Calculations on a surface Ir atom (bonded to H and 9 Ir; 1.2 Å below the adsorbate-free surface's top heavy atom) beside intact adsorbed SiH2Cl2 on Ir(111)-(2×2) with 0.25 ML of O in fcc sites (0.98 nm⁻² coverage) with r2SCAN on r2SCAN+rVV10 geometries (remark: at best metastable, as a reacted form is lower) yield an atoms-in-molecules (AIM) charge on Ir in the ground state of -0.04 e and a Bader charge on Ir in the core-hole state, including the charge of the hole of -0.20 e.